Computed values

formula; symmetry; system; theory; remark; computed band gap [eV]
monoclinic ScInN₂; C2; -; r²SCANh; -; 2.79
Cs4InVP4; I222; +2.25% shear strain between [010] and [100]; r²SCAN0; doubtful: the step to a band edge, which was taken from another method's bands, may not hold here; 2.21